First-principles data

PBEsol gives MgAu5Hg2 in I4/mmm a bulk modulus of 122 GPa.
r2SCAN gives PtAlIn in P4/nmm (+0.75% uniaxial strain along [100]) a volume of 19.5 Å³/atom.
SCAN+rVV10 gives Co2MgCaSi2 in P-3m1 (remark: doubtful: the average over energy may be far from the value at the Fermi level itself, and can even change the other way) a density of states within about 0.2 eV of the Fermi level of 0.356 states/eV per atom and a spin polarisation near the Fermi level of 14.51 %.
WC predicts that SnNiCl6 in R-3 (remark: doubtful: it includes the strain energy of another functional's geometry) has a formation energy of -0.77 eV/atom.